Calculated properties

[DFT (r2SCAN)] Ni3O4 (Cmmm): volume = 9.4 Å³ per atom
[DFT-PBEsol] WPt4Ni3 (I4/mmm): volume = 13.4 Å³ per atom